DFT results

formula; space group; method; static dielectric constant κ (at 0 K)
Ba₅Hf₄O₁₃; #139; r2SCAN+rVV10 with PBEsol's Born charges and ε∞; 30.3